Simulation summary

[r2SCAN+rVV10] β-lead monoxide [Pbcm], +1% uniaxial strain along [010]: median energy of optical excitations = 5.293 eV, elastic strain energy = 0.088 meV per atom, uniaxial stress (tension positive) = 0.379 GPa
[PBEsol] strontium chromate [Pnma], on the lattice of BaCrO4: median energy of optical excitations = 6.042 eV